Calculated properties

When HfZrTiAlN (Pmma) ((2,2) superlattice) is calculated with PET-OMat-S (machine-learned potential), the E_f is -0.99 eV per atom.
We ran DFT (PBEsol) on Ba2AlGaSn2H2 (P3m1) (1 + 1 superlattice) and found that its E_f is -0.55 eV per atom.
When CdHgS2 (P4/mmm) ((1,1) superlattice) is calculated with r2SCAN meta-GGA, the density is 7.539 g/cm^3, the mean nearest-neighbour distance is 2.748 Å, the lattice parameter a is 3.887 Å, the cell parameter along the c axis is 5.499 Å, the average distance from Cd to its 6 nearest neighbors is 2.749 Å and the average distance from Hg to its 6 nearest neighbors is 2.749 Å.
We ran TPSS on Nb3Si (Pmmn) and found that its reflectivity R(λ = 589 nm) is 60.46 %, its index of refraction at 589 nm is 3.558, its k at 589 nm is 3.901, its index of refraction at 193 nm is 1.493 and its k at 193 nm is 2.624.
We ran r2SCAN+D3(BJ) on a 2D slab of MgSnSi2O6 (remark: doubtful) and found that its ionization potential (IP) is 4.77 eV.
We ran r2SCAN meta-GGA on LiYbAg2SbP (P-3m1) ((2,2) superlattice) (remark: doubtful: the average over energy may be far from the value at the Fermi level itself, and can even change the other way) and found that its DOS near EF (about ±0.4 eV) is 2.031 states/eV per atom.
When Cu3AsSe4 (P-43m) is calculated with DFT (PBEsol), the volume is 21.2 A^3/atom.
We ran DFT (PBEsol) on Ti4Ag (I4/mmm) and found that its volume is 16.6 A^3/atom.
When Ba2H2O2BrCl (P3m1) ((2,2) superlattice) is calculated with HSE06 hybrid DFT, the directional harmonic mean hole mass ⟨1/mh*⟩⁻¹ is 2.181 m0.
When Y2FeAu (P4/mmm) is calculated with r2SCAN meta-GGA (remark: doubtful), the largest local magnetic moment (spin contribution) is 2.625 μ_B.
When CrWMn2O8 (Amm2) ((1,1) superlattice) is calculated with r2SCAN+rVV10, the magnetization M is 0.83 μ_B/atom.
When Ge4N4SO (Cm) is calculated with DFT (PBEsol) (remark: doubtful: two programs disagree under PBEsol), the E_f is -0.44 eV per atom.
When CoNi3Se4 (P-43m) is calculated with r2SCAN+rVV10, the E_f is -0.28 eV per atom.
When BiInAsP (R3m) ((1,1) superlattice) is calculated with PET-OMAD-S (machine-learned potential), the volume is 23.5 A^3/atom.
We ran HSE06 hybrid DFT on ZrTiO4 (P21/m) (4 + 4 superlattice) and found that its density is 4.360 g/cm^3, its mean nearest-neighbour distance is 1.975 Å, its lattice parameter a is 5.019 Å, its lattice parameter b is 3.129 Å, its cell parameter along the c axis is 19.70 Å and its ∠(a, c) of the conventional cell is 90.24 deg. Experimentally, ZrTiO4 (orthorhombic, Pbcn) has a density of 5.06 g/cm³.
When NbVCr4 (F-43m) ((1,1) superlattice) is calculated with SevenNet-l3i5 (machine-learned potential), the E_f is -0.03 eV per atom.